At the DFT (r2SCAN) level, Hf2AgAu3 (space group P4mm) shows an elastic constant (C11) of 172 GPa, an elastic constant (C12) of 169 GPa, an elastic constant (C13) of 121 GPa, an elastic constant (C33) of 268 GPa, an elastic constant (C44) of 62.2 GPa and an elastic constant (C66) of 109 GPa. At the DFT (r2SCAN) level, intermetallic Y₄Mg₃Mn₂ (space group P2/m) shows an elastic constant (C11) of 83.4 GPa, an elastic constant (C12) of 22.7 GPa, an elastic constant (C13) of 33.9 GPa, an elastic constant (C22) of 71.2 GPa, an elastic constant (C23) of 28.3 GPa and an elastic constant (C33) of 66.7 GPa. According to r2SCAN+rVV10, SrAgSbSe₃ (space group P2₁/m) has an elastic constant (C44) of 16.3 GPa, an elastic constant (C55) of 16.6 GPa, an elastic constant (C66) of 39.4 GPa, an elastic constant (C15) of -8.1 GPa, an elastic constant (C25) of -0.9 GPa and an elastic constant (C35) of -1.6 GPa. According to r2SCAN+rVV10, C₂H₂ClN₃ (space group Pca2₁) has an elastic constant (C44) of 2.9 GPa, an elastic constant (C55) of 16.1 GPa and an elastic constant (C66) of 5.6 GPa. According to r2SCAN+rVV10, mercuric oxide (space group P3₂21) has an elastic constant (C11) of 67.0 GPa, an elastic constant (C12) of 31.0 GPa, an elastic constant (C13) of 36.7 GPa, an elastic constant (C33) of 78.4 GPa, an elastic constant (C44) of 16.5 GPa and an elastic constant (C14) of 5.7 GPa. According to DFT (r2SCAN), intermetallic Zn₂InGa (space group Cmcm) (remark: elastically unstable) has an elastic constant (C11) of 97.1 GPa, an elastic constant (C12) of 39.1 GPa, an elastic constant (C13) of 41.3 GPa, an elastic constant (C22) of 84.9 GPa, an elastic constant (C23) of 55.7 GPa and an elastic constant (C33) of 89.3 GPa. According to DFT (r2SCAN), alpha-thulium disilicate has an elastic constant (C44) of 36.4 GPa, an elastic constant (C55) of 62.1 GPa, an elastic constant (C66) of 61.6 GPa, an elastic constant (C14) of -1.3 GPa, an elastic constant (C15) of 21.0 GPa and an elastic constant (C16) of 11.6 GPa. According to r2SCAN+U, Na₂Ni(SeO₄)₂·2H₂O (space group P-1) has an elastic constant (C11) of 110 GPa, an elastic constant (C12) of 33.7 GPa, an elastic constant (C13) of 24.0 GPa, an elastic constant (C22) of 85.5 GPa, an elastic constant (C23) of 30.9 GPa and an elastic constant (C33) of 87.0 GPa. At the DFT (r2SCAN) level, intermetallic CaPt₄Zn₈ (space group I4/mmm) shows an elastic constant (C11) of 215 GPa, an elastic constant (C12) of 65.0 GPa, an elastic constant (C13) of 76.6 GPa, an elastic constant (C33) of 273 GPa, an elastic constant (C44) of 42.4 GPa and an elastic constant (C66) of 19.9 GPa. According to DFT (r2SCAN), Chevrel-phase lanthanum molybdenum sulfide has an elastic constant (C11) of 126 GPa, an elastic constant (C12) of 50.6 GPa, an elastic constant (C13) of 61.0 GPa, an elastic constant (C33) of 235 GPa, an elastic constant (C44) of 48.7 GPa and an elastic constant (C14) of 9.2 GPa. At the r2SCAN+rVV10 level, Nb2SiTe4 (space group P21/c) shows an elastic constant (C11) of 151 GPa, an elastic constant (C12) of 38.6 GPa, an elastic constant (C13) of 9.1 GPa, an elastic constant (C22) of 150 GPa, an elastic constant (C23) of 12.6 GPa and an elastic constant (C33) of 36.7 GPa. According to DFT (r2SCAN), the zirconium gallium germanide Zr₄GaGe (space group I422) has an elastic constant (C11) of 196 GPa, an elastic constant (C12) of 69.3 GPa, an elastic constant (C13) of 81.0 GPa, an elastic constant (C33) of 219 GPa, an elastic constant (C44) of 98.0 GPa and an elastic constant (C66) of 72.1 GPa. According to r2SCAN+rVV10, Rb2CuTaS4 (space group Fddd) has an elastic constant (C11) of 87.0 GPa, an elastic constant (C12) of 15.8 GPa, an elastic constant (C13) of 11.1 GPa, an elastic constant (C22) of 31.1 GPa, an elastic constant (C23) of 11.6 GPa and an elastic constant (C33) of 33.7 GPa. At the DFT (r2SCAN) level, the samarium cobalt boride SmCo₄B₄ (space group P4₂/n) shows an elastic constant (C16) of 25.6 GPa. At the r2SCAN+U level, YMnW2O8 (space group P1) shows an elastic constant (C24) of 30.1 GPa, an elastic constant (C25) of -16.5 GPa, an elastic constant (C26) of 0.3 GPa, an elastic constant (C34) of -9.4 GPa, an elastic constant (C35) of -4.3 GPa and an elastic constant (C36) of 7.2 GPa. At the r2SCAN+rVV10 level, Hg3Te2Se (space group Imm2) shows an elastic constant (C11) of 68.4 GPa, an elastic constant (C12) of 28.3 GPa, an elastic constant (C13) of 41.4 GPa, an elastic constant (C22) of 68.5 GPa, an elastic constant (C23) of 41.4 GPa and an elastic constant (C33) of 55.0 GPa. According to DFT (r2SCAN), SrY2Si3O10 (space group P21/m) has an elastic constant (C11) of 168 GPa, an elastic constant (C12) of 65.9 GPa, an elastic constant (C13) of 64.8 GPa, an elastic constant (C22) of 124 GPa, an elastic constant (C23) of 54.3 GPa and an elastic constant (C33) of 221 GPa. According to DFT (r2SCAN), the calcium manganese cobalt arsenide CaMnCoAs₂ (space group Cm) has an elastic constant (C44) of 34.4 GPa, an elastic constant (C55) of 6.8 GPa, an elastic constant (C66) of 42.5 GPa, an elastic constant (C15) of 0.4 GPa, an elastic constant (C25) of -0.9 GPa and an elastic constant (C35) of -1.7 GPa. At the r2SCAN+rVV10 level, the silver tin telluride AgSn₃Te₄ (space group I4/mmm) shows an elastic constant (C11) of 114 GPa, an elastic constant (C12) of 22.6 GPa, an elastic constant (C13) of 20.4 GPa, an elastic constant (C33) of 112 GPa, an elastic constant (C44) of 13.4 GPa and an elastic constant (C66) of 13.6 GPa. According to r2SCAN+rVV10, the copper magnesium indium selenide CuMg₂InSe₄ (space group Cm) has an elastic constant (C46) of -1.3 GPa. At the r2SCAN+rVV10 level, C₂₀H₂₈N₄NiO₁₄ (space group P-1) shows an elastic constant (C45) of -0.7 GPa, an elastic constant (C46) of -1.1 GPa and an elastic constant (C56) of -2.3 GPa. At the DFT (r2SCAN) level, intermetallic Y₃CoGa₃ (space group C2/m) shows an elastic constant (C11) of 125 GPa, an elastic constant (C12) of 50.3 GPa, an elastic constant (C13) of 39.9 GPa, an elastic constant (C22) of 126 GPa, an elastic constant (C23) of 44.6 GPa and an elastic constant (C33) of 146 GPa. According to r2SCAN+U, Ba₂MgV₂Si₄O₁₄ (space group P1) has an elastic constant (C24) of -9.0 GPa, an elastic constant (C25) of -3.7 GPa, an elastic constant (C26) of 6.5 GPa, an elastic constant (C34) of 0.0 GPa, an elastic constant (C35) of -5.4 GPa and an elastic constant (C36) of 4.3 GPa. According to DFT (r2SCAN), intermetallic BaCa₂LaCu (space group P4/mmm) has an elastic constant (C11) of 41.4 GPa, an elastic constant (C12) of 10.1 GPa, an elastic constant (C13) of 14.6 GPa, an elastic constant (C33) of 45.9 GPa, an elastic constant (C44) of 14.3 GPa and an elastic constant (C66) of 7.9 GPa. At the DFT (r2SCAN) level, intermetallic V₃MoRu (space group C2/m) shows an elastic constant (C11) of 367 GPa, an elastic constant (C12) of 173 GPa, an elastic constant (C13) of 188 GPa, an elastic constant (C22) of 383 GPa, an elastic constant (C23) of 183 GPa and an elastic constant (C33) of 372 GPa. According to DFT (r2SCAN), Mg4Co2In5 (space group P2/m) has an elastic constant (C44) of 26.0 GPa, an elastic constant (C55) of 22.1 GPa, an elastic constant (C66) of 24.3 GPa, an elastic constant (C15) of -12.9 GPa, an elastic constant (C25) of 2.6 GPa and an elastic constant (C35) of 4.6 GPa. At the r2SCAN+U level, the manganese indium oxide Mn₅In₃O₁₂ (space group P1) shows an elastic constant (C24) of -1.4 GPa, an elastic constant (C25) of -14.4 GPa, an elastic constant (C26) of -2.2 GPa, an elastic constant (C34) of -2.9 GPa, an elastic constant (C35) of -12.6 GPa and an elastic constant (C36) of -0.4 GPa. At the DFT (r2SCAN) level, CoRh2Se6 (space group C2/m) shows an elastic constant (C44) of 49.7 GPa, an elastic constant (C55) of 65.6 GPa, an elastic constant (C66) of 50.2 GPa, an elastic constant (C15) of 18.6 GPa, an elastic constant (C25) of -8.7 GPa and an elastic constant (C35) of 13.3 GPa. According to DFT (r2SCAN), LaNb2Ga2 (space group I4/mmm) has an elastic constant (C11) of 120 GPa, an elastic constant (C12) of 103 GPa, an elastic constant (C13) of 80.6 GPa, an elastic constant (C33) of 171 GPa, an elastic constant (C44) of 70.0 GPa and an elastic constant (C66) of 40.1 GPa. At the r2SCAN+rVV10 level, the iridium niobium sulfide IrNb₉S₂₀ (space group P-1) shows an elastic constant (C45) of 1.7 GPa, an elastic constant (C46) of 1.9 GPa and an elastic constant (C56) of 22.5 GPa. At the DFT (r2SCAN) level, the titanium iridium telluride Ti₃IrTe₆ (space group R-3) shows an elastic constant (C15) of -4.1 GPa. According to DFT (r2SCAN), intermetallic Y₄CuGa₁₂ (space group Im-3m) has an elastic constant (C11) of 127 GPa, an elastic constant (C12) of 57.4 GPa and an elastic constant (C44) of 48.6 GPa.